When an O atom (neighbours In at 2.09 Å (which has 5 O), In at 2.13 Å (6 O), Ga at 2.19 Å (5 O), In at 2.23 Å (6 O)) in amorphous In-Ga oxide (In:Ga = 1:1) (defect-free, quenched sample 2, rearranged to a lower form, 1 eV broadening, energy scale calibrated to ZnO's measured peak) is calculated with r2SCAN with half a core hole (remark: such values missed their lab check; a learned potential made the glass), the onset of the O K-edge absorption (where the cross-section reaches 0.25 Mb) is 531.22 eV, the centroid of the O K-edge absorption (over 528 to 548 eV) is 538.60 eV, the peak energy of the O K-edge absorption (1st of 2 peaks) is 532.9 eV and the peak energy of the O K-edge absorption (2nd of 2 peaks) is 539.6 eV. We ran binary-encounter-Bethe (BEB) theory on G0W0 levels//ωB97X-D3(BJ) on gaseous B2Cl4 (name: diboron tetrachloride) (remark: not checked against measurements) and found that its electron-impact ionization rate coefficient (Maxwellian electrons, kT = 2 eV) is 2.4e-16 m³/s, its electron-impact ionization rate coefficient (Maxwellian electrons, kT = 3 eV) is 2.6e-15 m³/s, its electron-impact ionization rate coefficient (Maxwellian electrons, kT = 5 eV) is 2e-14 m³/s and its electron-impact ionization rate coefficient (Maxwellian electrons, kT = 10 eV) is 1.1e-13 m³/s.